Simulation summary

TlSbTeO6 in P312, (0001) in-plane biaxial strain of -2% by GGA-PBEsol → strain energy per atom 9.683 meV atom⁻¹, avg. in-plane stress (+ = tension) -4.724 GPa